First-principles data

ZrB (zirconium monoboride) in R-3m, #166 was studied in DFT (r2SCAN), where its net magnetization equals 0.00 μ_B/atom.

2H-LiNbSe2 in P63/mmc was studied in r²SCAN+rVV10, where its net magnetization equals 0.00 μ_B/atom.

Ag3HgVO4 in R3m was studied in DFT (r2SCAN), where its net magnetization equals 0.00 μ_B/atom.

Within DFT (r2SCAN), AlTa3N4 in Pm-3m, #221 is found to have a net magnetization of 0.00 μ_B/atom.

Within DFT (r2SCAN), Al4Ge2SiBS4 in P3m1, #156 is found to have a net magnetization of 0.00 μ_B/atom.

GdCuO2 in R-3m, #166 was studied in DFT (r2SCAN), where its net magnetization equals 0.00 μ_B/atom.

Cu4Mo5O17 in P-1, #2 was studied in DFT (r2SCAN), where its net magnetization equals 0.00 μ_B/atom.

ordered Fe3Ge0.5Si0.5 in P4/mmm, #123 was studied in DFT (r2SCAN), where its net magnetization equals 1.78 μ_B/atom.

Within DFT (r2SCAN), Ca3Ta2Nb4O12 in Pmc2_1, #26 is found to have a net magnetization of 0.00 μ_B/atom.

LiV2O5 in Pnma, #62 was studied in r²SCAN+U, where its net magnetization equals 0.00 μ_B/atom.

W2CuGa2Al3 in P-4m2, #115 was studied in revTPSS, where its net magnetization equals 0.00 μ_B/atom.

Within r²SCAN+rVV10, Mg3BiSb5 in I2_12_12_1, #24 is found to have a net magnetization of 0.00 μ_B/atom.

Sb4As2Te3 in C2, #5 was studied in r²SCAN+D4, where its net magnetization equals 0.00 μ_B/atom.

Ti4CO2 in Cmmm, #65 was studied in DFT (r2SCAN), where its net magnetization equals 0.00 μ_B/atom.

Within DFT (r2SCAN), Ca3Bi2O8 in I4_1/a, #88 is found to have a net magnetization of 0.00 μ_B/atom.

Within hybrid DFT (HSE06), half-Heusler ScNiSb is found to have a net magnetization of 0.00 μ_B/atom.

chalcopyrite copper gallium telluride was studied in HSE06+D3, where its net magnetization equals 0.00 μ_B/atom.

KNbSe2 in P63/mmc was studied in r²SCAN+rVV10, where its net magnetization equals 0.00 μ_B/atom.

MgTiO2F2 in Pc was studied in r²SCANh, where its net magnetization equals 0.00 μ_B/atom.

Within DFT (r2SCAN), WRe9Ru2Os3 in P-62m, #189 is found to have a net magnetization of 0.00 μ_B/atom.

Lu2GeO5 in Pnnm was studied in r²SCANh, where its net magnetization equals 0.00 μ_B/atom.

Mg8Ti2CO9 in R-3m, #166 was studied in DFT (r2SCAN), where its net magnetization equals 0.00 μ_B/atom.

SrCa2Co3N3 in Cmmm, #65 was studied in DFT (r2SCAN), where its net magnetization equals 0.00 μ_B/atom.

Within DFT (r2SCAN), Ni3Be2Zn in P-3m1, #164 (remark: the magnetic order is undecided) is found to have a net magnetization of 0.06 μ_B/atom.

TiSn3O8 in Pc, #7 was studied in DFT (r2SCAN), where its net magnetization equals 0.00 μ_B/atom.

Within DFT (r2SCAN), Ta2Se in P4/nmm is found to have a net magnetization of 0.00 μ_B/atom.

KY2AgO4 in P-3m1, #164 was studied in DFT (r2SCAN), where its net magnetization equals 0.00 μ_B/atom.

Within r²SCAN+rVV10, In3GaN4 in Pmn21 is found to have a net magnetization of 0.00 μ_B/atom.

Within r²SCAN+rVV10, Sc2Hf3GaSb3 in P6_3/mcm, #193 is found to have a net magnetization of 0.00 μ_B/atom.

LuY(BO3)2 in R-3, #148 was studied in r²SCAN0, where its net magnetization equals 0.00 μ_B/atom.

Within r²SCAN+U, La4Cu2O9 in Pbcn, #60 is found to have a net magnetization of 0.00 μ_B/atom.

Within DFT (r2SCAN), Mg3P2 (magnesium phosphide) in Pn-3m, #224 is found to have a net magnetization of 0.00 μ_B/atom.